Simulation summary

Task: estimate the r2SCAN result for a (010) slab of CoMn2Sn3 in Cmmm.
Answer: specific surface energy 0.99 J/m^2

Q: What does r²SCAN+rVV10 give for the (111) surface of As16S17 in P1?
A: The specific surface energy is 0.17 J/m^2.

Task: estimate the r2SCAN result for a (100) slab of LiO21Sr3Ta3Ti5 in Cmc2_1.
Answer: specific surface energy 1.08 J/m^2

Task: estimate the r²SCAN+U result for a (100) slab of Cs3F6Mo in Fm-3m (remark: perhaps lowered by a distortion).
Answer: specific surface energy 0.29 J/m^2